First-principles data

| Compound | Space group | System | Functional | Remark | Theoretical largest energy gap near the Fermi level [eV] |
|---|---|---|---|---|---|
| Cd$_8$SSe$_2$Te$_5$ | Pmm2 | Sb incorporated on the Te sublattice (SbTe) (site 1 of 3), 1-in-10 replacement | HSE06 hybrid DFT | doubtful | 0.735 |